SrPtGe3 (I4mm) (+3.6% uniaxial strain along [001], other dimensions held) was studied in r²SCAN+SOC, where its average DOS within approximately ±0.2 eV of the Fermi level equals 0.304 states/eV per atom, its E(ε) − E(0) equals 10.91 meV/atom and its tension-positive uniaxial stress equals 4.610 GPa.